First-principles data

PBEsol on HSE06 geometries run on m-hafnium oxide, In_Hf-Li_i complex, charge -1, spin 1/2, about C1 symmetry, nucleus: In with 7 O at 2.14 to 2.42 Å and 1 Li at 2.42 Å, part of the defect, 4.95 Å from the atom with the most spin (remark: this charge is never the stable one; the isotropic part lacks core polarization) finished: ¹¹⁵In isotropic hyperfine constant = 48.7 MHz, anisotropic ¹¹⁵In hyperfine interaction constant b (A∥ = a + 2b) = 0.07 MHz
harmonic transition-state theory on rev-vdW-DF2 run on surface dissociation step SiFN(CH3)2* + * → SiN(CH3)2* + F* on Co/Si-terminated CoSi2(110) (remark: this method missed its lab check on barriers) finished: log10(k_rev/s⁻¹) at 300 °C, per site at unit coverages = 5.0
RPBE ΔSCF on r²SCAN+rVV10 geometries run on Mo(110), with half a layer of O in threefold hollows (2×1), surface Mo atom (bonded to O, H and 10 Mo; 1.2 Å below the adsorbate-free surface's top heavy atom; one of 2 alike) beside reacted SiH2(NHtBu)2 (split into C8H21N2Si (on O) and H (on Mo)), coverage 0.55 per nm² (remark: its lab check passed, but had no case like this; other products may be lower) finished: E_B(Mo 3d5/2) (E_F = 0, calibrated to one experimental line) = 227.95 eV, Mo 3d5/2 binding energy shift relative to the substrate peak = 0.06 eV
rev-vdW-DF2 with spin-orbit coupling run on 1L-HfS2 on polar 1L-CuGaP2Se6, √3×√3 on 1×1 cells, rotated by 30°, the polar layer strained to fit, the polar layer's dipole away from HfS2, which lies on its side without the Cu (remark: not checked against measurements) finished: energy of the HfS2 valence-band top with respect to the polar layer's valence-band top = -0.696 eV, HfS2 VBM with respect to the vacuum level below the polar layer = -6.049 eV, CBO (HfS2 CBM minus polar-layer CBM) = -0.391 eV, conduction band edge E_c of HfS2 with respect to the vacuum level beneath the polar layer = -4.941 eV
DFT-HSE06 run on sapphire (alumina), Ca_Al-Zr_Al complex, charge +1, spin 1/2, about C1 symmetry, nucleus: Zr with 6 O at 2.01 to 2.09 Å, part of the defect, 5.37 Å from the atom with the most spin (remark: the isotropic part is numerically unsure by about 3 MHz; the isotropic part lacks core polarization) finished: ⁹¹Zr Fermi contact term A_iso = 0.08 MHz
optB88-vdW//rev-vdW-DF2 run on WF6(a) → WF5(a) + F(a) on Si-terminated t-WSi2(112) predosed to a coverage of 6.4 Cl atoms/nm², 1.24 nm² cell (remark: the same calculation in rev-vdW-DF2 missed its lab check on clean surfaces' barriers; the surface itself rearranges; the layer has a lower arrangement that the search missed; may include a further rebuilding of the surface) finished: activation barrier relative to the adsorbed reactant = 0.56 eV
ωB97M-V/SMD//B3LYP-D4 run on intermediate in the aqueous cleavage of the Ga-O bond of Ga(OH)2(H2O)-OGa(OH)2(H2O) (a cluster model of Ga2O3) by NH2OH (by its O), 3 further explicit waters, etchant at 1 mol/L, a path on which the metal first binds the new group; at this point: with the bond whole and a new group other than water on the metal finished: Ga(central)–O(leaving) Wiberg index = 0.51, IAO charge on the central Ga atom = 1.37 e, IAO partial charge of the leaving oxygen atom = -0.83 e
HISS run on HZO (HfZrO4) [Pc], point defect Si_Hf, net spin 0 μB at charge 0 and 1 μB at charge -1, in a metastable form at charge -1 (remark: it has rearranged away from the named sites; such values missed their lab check) finished: E_abs for electron photoemission to the conduction band from q = -1 (vertical) = 1.62 eV
rev-vdW-DF2 run on TiCpCl3 adsorbed on Si-terminated C54-TiSi2(111) precovered with 3.7 N(CH3)2 per nm², 1.36 nm² cell finished: net charge of the adsorbed species by Bader analysis = -0.32 e, ΔΦ (after minus before adsorption) = 0.29 eV, highest harmonic wavenumber of the adsorbate = 3165 1/cm
rev-vdW-DF2 run on Ru(chd)(CO)3 adsorbed on Ru(0001) precovered with 3.8 CO per nm², 1.59 nm² cell, chd: 1,3-cyclohexadiene finished: shortest bond between an Ru atom of the adsorbate and an Ru atom of the surface = 2.76 Å, smallest bond length between C of the adsorbate and Ru of the surface = 2.13 Å, smallest bond length between O of the adsorbate and Ru of the surface = 2.14 Å, maximum Ru–C bond distance in the adsorbate = 2.27 Å, maximum C-C bond length within the adsorbate = 1.54 Å, maximum C–O bond distance in the adsorbate = 1.26 Å
DD-PBE0 on HSE06 geometries run on 4H-silicon carbide, pair made of vanadium incorporated on the Si sublattice and interstitial F, 4H polytype, charge -1, spin 1/2, on the hexagonal site of Si, about Cs symmetry, nucleus: V with 1 F at 1.89 Å and 4 C at 1.99 to 2.03 Å, part of the defect and with the most spin (remark: a mean over unlike nuclei or directions) finished: site spin magnetisation (Voronoi-cell integration) = 0.992 electrons
LAK ΔSCF on r²SCAN geometries run on amorphous In-Ga-Zn oxide (In:Ga:Zn = 1:2:1), O atom (neighbours Ga at 1.84 Å (which has 4 O), Zn at 1.93 Å (4 O), Zn at 1.96 Å (4 O)), defect-free, quenched sample 8 (remark: not checked against measurements; a learned potential made the glass) finished: O 1s XPS binding energy shift vs. the mean over O atoms in the defect-free film = 0.06 eV
r²SCAN+rVV10 run on I-adsorbed Si(100) (θ = 13.5 I/nm², clean starting surface: p(2×2), buckled dimers), 1.18 nm² cell (remark: a rebuilt layer, which a real surface needn't reach; from a provisional projection) finished: mean ICOHP of the intact Si–Si back bonds before modification, for surface Si bonded to 1 I of the added atoms = -5.44 eV, mean ICOHP of the intact Si–Si back bonds after modification, for surface Si bonded to 1 added I = -5.28 eV
PBEsol + harmonic transition-state theory on rescaled r²SCAN geometries and vibrations run on hexagonal pentatitanium trisilicide (Ti5Si3) [P63/mcm], H_i diffusion, no tunneling, in the slowest direction, within the (001) plane (remark: not checked against measurements) finished: log₁₀ D (D in m²/s) at 100 °C = -25.2, log₁₀ D (D in m²/s) at 400 °C = -16.4, log₁₀ D (D in m²/s) at 800 °C = -12.4, activation energy for diffusion from the Arrhenius slope at 400 °C = 1.44 eV, log10 D_0 (D_0 in m²/s, T = 400 °C) = -5.6
B3LYP-D4/C-PCM run on TS1 for Si–O cleavage by HF in the SiO2 cluster model Si(OH)2F-OSi(OH)3 in aqueous solution, 4 further explicit waters, etchant at 1 mol/L, associative path; at this point: Si-F forms finished: length of the Si–O bond to the leaving group = 1.630 Å, absolute value of the imaginary frequency = 188 1/cm, length of the partially formed Si-F bond = 2.238 Å, bond angle between the attacking and departing groups = 85 degrees
HSE06 on r²SCAN geometries run on amorphous InGaZnO4, Zn atom (bonded to 5 O; 3.57 Å from the defect) at an O vacancy holding one H (charge -1; as H on metal; the missing O was bonded to 3 In and 1 Zn; nearest metals In at 2.1 Å, In at 2.1 Å, In at 2.4 Å, Zn at 2.4 Å and Zn at 3.0 Å) (remark: such values missed their lab check; a learned potential made the glass; it may ionize in a larger cell; metals trap two of the electrons, and in HSE06 such forms are almost never as stable as charge +1) finished: ⁶⁷Zn NMR quadrupolar coupling parameter C_Q = 28.3 MHz
transition-state theory on RPBE//r²SCAN+rVV10 run on hydroxylated (101) surface of α-cristobalite SiO2, 4.9 OH nm⁻², all single silanols, reaction O-Ni(iPr-amd)* + H2O + H2O → O-Ni(OH)* + HiPr-amd + H2O (co-reactant's ligand exchange; following O-H* + Ni(iPr-amd)2 → O-Ni(iPr-amd)* + HiPr-amd; the grafted Ni is bonded to one O and one OH of the surface; iPr-amd = N,N'-diisopropylacetamidinato), 1.63 nm² cell (remark: r2SCAN+rVV10 missed its lab check on barriers; a higher saddle may lie on the way; a spin crossing wasn't calculated; the products lie above the transition state; the reference surface isn't in its lowest form; the reference surface relaxed to a lower form) finished: lg(k/s⁻¹), adsorbed state → TS, at 100 °C = 8.6, lg(k/s⁻¹), adsorbed state → TS, at 200 °C = 9.6, lg(k/s⁻¹), adsorbed state → TS, at 300 °C = 10.3, lg(k/s⁻¹), adsorbed state → TS, at 400 °C = 10.7
LAK on r²SCAN geometries run on amorphous ternary oxide containing gallium and zinc in a mole ratio of 5 to 1, Ga atom (bonded to 4 O at 1.85 to 1.89 Å), defect-free, quenched sample 6 (remark: such values missed their lab check; a learned potential made the glass; the sign means little, as η is near 1) finished: ⁷¹Ga C_Q = 15.5 MHz
DFT-r2SCAN run on Ge diffusion along the coincidence interface of Cu(111) with Ta-terminated WC-type TaN(0001), matched at 4:3 surface cells, rotated by 30°, TaN strained by -0.6% and -0.6% (remark: this method missed its lab check; an idealized interface) finished: relative stability of substitutional Ge (energy above the lowest-energy Ge state there) = 0.00 eV, ΔE(Ge_Cu–V_Cu) vs. the lowest-energy Ge configuration there = 0.33 eV, energy penalty for Ge as an interstitial or interstitialcy relative to its most stable state there = 0.86 eV
DD-RSH-CAM run on B-Nb2O5 [C2/c], interstitial F (remark: a lower state may be missing; a further charge may be stable; this method missed its lab check) finished: lowest stable net charge = -1 e
ωB97M-V//ωB97X-D3(BJ) run on gas-phase dissociative electron attachment e⁻ + ScCp2Br → ScCp2 + Br⁻ (remark: not checked against measurements) finished: thermochemical reaction threshold ΔE(0 K) = 1.03 eV
dielectric-dependent range-separated hybrid r²SCAN run on substitutional molybdenum on the tungsten sublattice of a suspended 2H-WS2 monolayer at 2% compressive biaxial strain (remark: a charge is only barely stable; such values missed their lab check) finished: trap level E_t − E_v (0/-) = 3.06 eV, trap depth E_c − E_t (0/-) = 0.06 eV, vacuum-aligned ε(0/-1) = -3.30 eV
rev-vdW-DF2//r²SCAN+rVV10 run on otherwise H-passivated Si(001)-2×1 surface with rebonded SB steps, reaction Cl* + H* → HCl(g) (recombinative desorption) at the two atoms of the upper terrace's last dimer (Si-Cl and Ge-H), 4.73 nm² cell (remark: not checked against measurements) finished: E_rxn to fully separated products = 2.33 eV, ΔE_rxn (adsorbed products, before desorption) = 2.08 eV, desorption energy of the gaseous product = 0.25 eV
r²SCAN+rVV10 run on bare NiSi(010), in the setting Pnma, whose b is the shortest axis, C atom (bonded to 3 H and C; one of 2 alike) of intact adsorbed AlMe2(OiPr), coverage 0.44 per nm² (remark: the thin slab distorts; the surface is metastable, as it has a lower form; at best metastable, as a reacted form is lower) finished: bond distance R(C–H) = 1.09 Å, C–C bond length = 1.51 Å, vertical position with respect to the top non-H surface atom prior to adsorption = 3.1 Å
DD-r²SCAN + one-dimensional multiphonon theory with HSE06 coupling run on gallium arsenide (GaAs), Ga_As-H_i complex, net spin 1 μB at charge 0 and 0 μB at charge -1 (remark: other routes probably dominate; depends on where the coupling is taken; such values missed their lab check badly, and real capture can be far faster) finished: direct NMP electron capture cross section, 300 K, charge state 0 = 6.3e-24 cm²
harmonic transition-state theory on optB88-vdW//rev-vdW-DF2 run on step SiH3Cl* → SiH3* + Cl* on Si-precovered CsCl-type RuSi(110) (Ru/Si termination, 14.4 Si nm⁻²), 0.97 nm² cell (remark: the same calculation in rev-vdW-DF2 missed its lab check on clean surfaces' barriers; the surface itself rearranges) finished: log10(k_rev/s⁻¹) at 300 °C, per site at unit coverages = -1.3
transition-state theory on RPBE with r²SCAN+rVV10's prefactor run on Nb/Au(111) (single adatom) (remark: the same calculation in r2SCAN+rVV10 missed its lab check on barriers; the adatom is metastable, as it's lower once it enters or rearranges the surface; only a scale, as the barrier is under 3 kT) finished: single-path hopping rate in the most favorable direction at 25 °C = 1.4e+12 s⁻¹, single-path hopping rate in the most favorable direction at 100 °C = 1.6e+12 s⁻¹, single-path hopping rate in the most favorable direction at 250 °C = 2e+12 s⁻¹, single-path hopping rate in the most favorable direction at 400 °C = 2.3e+12 s⁻¹
DFT-r2SCAN run on amorphous In-Zn oxide (In:Zn = 1:2), Zn atom (bonded to 4 O; 3.74 Å from the defect) at an O vacancy (charge +2; the missing O was bonded to 2 In and 2 Zn; nearest metals Zn at 2.2 Å, In at 2.5 Å, In at 2.6 Å, Zn at 2.7 Å and Zn at 3.1 Å) (remark: such values missed their lab check; a learned potential made the glass) finished: ⁶⁷Zn NMR quadrupolar coupling parameter C_Q = 17.0 MHz, asymmetry parameter η of the electric field gradient tensor = 0.74
r²SCAN+rVV10 run on (Ga, P) co-doped monoclinic Hf0.5Zr0.5O2 (P21/c) with 3.12% Ga and 3.12% P on the cation sites, stress-free, one quasi-random Hf15Zr15GaPO64 cell finished: effective coordination number of P = 4.0, mean P bond length = 1.557 Å, effective coordination number of O = 3.2, mean O bond length = 2.086 Å
rev-vdW-DF2 run on 4L MoS2 (AbA-CaC-BcB-CbC), sites lettered from the bottom, anions in capitals (remark: not checked against measurements; this method probably binds layers somewhat too strongly) finished: binding energy per interface between layers = 22.69 meV Å⁻²
DFT-r2SCAN run on SiGe (F-43m) with O on 3.12% of the Ge sites (7.3×10²⁰ cm⁻³), ordered alloy, periodic array of neutral dopants, at the undoped r2SCAN lattice, site symmetry mm2, no spin-orbit coupling (remark: not checked against measurements) finished: ΔE_C on doping, lowest sublevel of the split edge = -0.018 eV, spectral weight carried by the lowest level arising from the conduction-band-edge splitting = 79 %, dopant-induced shift of the second-lowest CBM sublevel = 0.113 eV, spectral weight of the second-lowest level of the split conduction band edge = 12 %
PBEsol on HSE06 geometries run on monoclinic gallium oxide, Ca_Ga-Hf_Ga complex, charge +1, spin 1/2, on the Ga site with 6 O at a mean 2.00 Å and the Ga site with 6 O at a mean 2.00 Å, about C1 symmetry, nucleus: Ca with 6 O at 2.15 to 2.31 Å, part of the defect, 2.29 Å from the atom with the most spin (remark: the isotropic part lacks core polarization) finished: isotropic ⁴³Ca hyperfine coupling a = 2.16 MHz, anisotropic ⁴³Ca hyperfine constant b (A∥ = a + 2b) = -0.16 MHz